First-principles data

Task: estimate the r²SCAN result for WSiGe (space group Pmmn, orthorhombic).
Answer: cell length a 3.265 angstrom, b-axis length 7.984 angstrom and lattice parameter c 6.557 angstrom

Q: What does PBE give for Zr$_4$O$_4$Te$_3$S (space group R3, rhombohedral)?
A: The E$_f$ is -2.1 eV per atom.

Q: What does PBE0@PBE give for a 2D form of WMoS$_2$Se$_2$ (space group Cm, monoclinic) (2 layers) (remark: doubtful)?
A: The valence band maximum below the vacuum level is 5.7 eV.

Task: estimate the PBEsol result for the Ti$_3$Nb$_2$N$_5$(001) surface (space group Immm, orthorhombic) (7.6 Å film).
Answer: average nearest-neighbor distance ⟨d$_{NN}$⟩ 2.078 angstrom, vertical distance between the film's topmost and bottommost nuclei 6.021 angstrom and minimum distance between any two atoms 2.069 angstrom

Task: estimate the PBE result for CuPt-ordered Ga$_2$AsSb.
Answer: V/N 27 Å³/atom

Q: What does LDA give for a (0001)-oriented film of NbSi$_2$ (niobium disilicide) (about 9 Å thick, with Mo for the outermost Nb)?
A: The D(E) averaged from about 0.2 eV below to about 0.2 eV above E$_F$ is 0.627 states/eV per atom.

Task: estimate the WC result for the CdSiN$_2$(11-20) surface (space group R3m, rhombohedral) (9.5 Å film).
Answer: electron affinity 4.8 eV

Q: What does PBE give for S$_\text{i}^{0}$ in niningerite (magnesium sulphide) (32-atom cell, Mg-rich) (remark: doubtful: it includes the strain energy of another functional's geometry)?
A: The ΔE$_f$ is 6.2 eV.

Task: estimate the PBEsol result for N$_\text{O}$ in a sheet of YOI (yttrium oxyiodide) (1 in 8).
Answer: cell length a 3.895 angstrom, thickness between the outermost atoms 6.081 angstrom, average distance from the dopant site to its 4 nearest neighbors 2.196 angstrom and relative change in area per atom 0.136 %

Q: What does HSE06+D3(BJ) give for In$_2$GaAl$_2$P$_5$ (space group R3m, rhombohedral)?
A: The theoretical band gap E$_g$ is 2.0 eV.

Q: What does PBEsol give for the B20 manganese monosilicide(001) surface (space group P2$_1$3, cubic) (6.8 Å film)?
A: The net spin moment is 0.9 Bohr magnetons per atom.

Q: What does LDA give for SrPt$_3$O$_4$ (space group Pm-3n, cubic)?
A: The theoretical band gap E$_g$ is 0.0 eV.

Task: estimate the PBEsol result for AlGa$_3$P$_4$ (space group P-43m, cubic) (remark: doubtful: it includes the strain energy of another functional's geometry).
Answer: excess enthalpy over a mechanical mixture of F-43m AlP and F-43m GaP 2.881 meV atom⁻¹

Task: estimate the WC result for the (010) surface of Ni2GeSi (space group P21/m) (5.1 Å film).
Answer: work function φ 4.4 eV

Q: What does PW91 give for Sr3CrN3 (space group P63/m) (remark: doubtful: it includes the strain energy of another functional's geometry)?
A: The E$_f$ is -0.9 eV per atom.

Q: What does PBE give for wurtzite-derived zinc silicon nitride?
A: The V/N is 11 Å³/atom.

Task: estimate the WC result for a (11-20)-oriented surface of LaYO$_3$ (lanthanum yttrium oxide) (space group P3m1, trigonal) (5.7 Å film).
Answer: theoretical lowest direct bandgap 3.212 eV

Q: What does PBEsol give for the vacancy-ordered double perovskite cesium tin(IV) chloride(110) surface (14.6 Å film)?
A: The theoretical lowest direct bandgap is 2.644 eV.
Experiment gives bulk Cs2SnCl6 (vacancy-ordered double perovskite, Fm-3m) a band gap of 3.9 eV.

Task: estimate the PBE result for the tetragonal silver thiogallate(110) surface (8.2 Å film).
Answer: surface energy per unit area 0.3 J m⁻²

Q: What does PBE give for the VWMoSi$_6$(100) surface (space group Fmm2, orthorhombic) (4.5 Å film) (remark: doubtful: it includes the strain energy of another functional's geometry)?
A: The surface energy per unit area is 2.1 J m⁻².

Q: What does r2SCAN+D3(BJ) give for the MgCdZnO$_3$(010) surface (space group Cm, monoclinic) (5.0 Å film) (remark: doubtful: it includes the strain energy of another functional's geometry)?
A: The surface energy per unit area is 1.3 J m⁻².

Q: What does r²SCAN give for O$_\text{N}$ in NbN (niobium mononitride) (space group P-3m1, trigonal) (1 in 18)?
A: The cell length a is 2.921 angstrom, the lattice parameter c is 5.865 angstrom, the average distance from the dopant site to its 6 nearest neighbors is 2.274 angstrom and the per-atom volume change ΔV/V$_0$ is -0.005 %.

Task: estimate the PBEsol result for the (001) surface of MnS2 (space group Fd-3m) (9.3 Å film).
Answer: surface energy per unit area 0.6 J m⁻²

Q: What does PBE+D3(BJ) give for Mo$_2$V$_2$Se$_3$Te$_5$ (space group Pm, monoclinic)?
A: The E$_f$ is -0.4 eV per atom.

Q: What does PET-MAD-S 1.6 (machine-learned potential) give for In$_3$GaSb$_4$ (space group Cm, monoclinic)?
A: The compression modulus is 44 GPa.

Task: estimate the BLYP result for a neutral Ag vacancy in AgReO4 (space group I41/a) (48-atom cell).
Answer: net spin magnetisation per cell 1 μ_B and largest single-site spin moment (m$_{max}$) 0.108 μ_B

Task: estimate the MACE-MPA-0 (machine-learned potential) result for a 2D form of AlB$_3$N$_4$ (remark: doubtful: the cell and its end members may not have kept one structure).
Answer: mixing energy relative to isostructural BN and AlN sheets 200.8 meV atom⁻¹

Task: estimate the PBE result for HfTi3Si2Ge2 (space group Fmmm).
Answer: ρ 6.693 g/cm3, average nearest-neighbor distance ⟨d$_{NN}$⟩ 2.663 angstrom, cell length a 7.456 angstrom, b-axis length 7.609 angstrom, lattice parameter c 9.157 angstrom and mean nearest-neighbour (NN) distance of titanium for a coordination number of 12 2.864 angstrom

Q: What does HSE06 give for V$_\text{As}^{0}$ in KHgAs (space group P6$_3$/mmc, hexagonal) (24-atom cell) (remark: doubtful)?
A: The net spin magnetisation per cell is 0.500 μ_B and the largest single-site spin moment (m$_{max}$) is 0.042 μ_B.

Q: What does PW91 give for a sheet of InGaSeTe (remark: doubtful)?
A: The valence band maximum below the vacuum level is 5.1 eV.

Task: estimate the PBE result for Hg$_\text{In}$ in H$_2$InCrO$_4$ (space group Pm, monoclinic) (1 in 4).
Answer: net spin magnetisation per cell 11 μ_B and largest single-site spin moment (m$_{max}$) 2.685 μ_B

Q: What does PBEsol give for a (110) film of FePt (about 11 Å thick ({100} on the underlying cubic axes))?
A: The work function φ is 5.0 eV.